Calculated properties

Co3AlNi4 (space group P2/m), on the lattice of Co3CuNi4 by PBEsol → mean distance to the nearest neighbour 2.405 Å, mean distance from the Al site to its 12 nearest neighbours 2.478 Å